Computed values

With DFT (r2SCAN), we obtain for Ba2AgTeO6 (space group Fm-3m, #225) an unscreened plasma energy of the conduction electrons of 2.74 eV, a lowest plasmon energy of 1.19 eV, a spectral width of the transmission window above the plasmon of 0.00 eV, a LSPR quality factor −ε′/ε″ (λ = 633 nm) of 0.30, a solar absorptivity of the opaque material of 73 % and a luminous transmittance of a 10 nm thick film of 93 %. With DFT (r2SCAN), we obtain for Sc7Mg2 (space group P-31m, #162) an unscreened plasma energy of the conduction electrons of 1.86 eV, a lowest unscreened intraband plasma energy over electric-field directions of 1.57 eV, a lowest plasmon energy of 12.41 eV, a LSPR quality factor −ε′/ε″ (λ = 633 nm) of 0.31, a solar absorptivity of the opaque material of 40 % and a luminous transmittance of a 10 nm thick film of 31 %.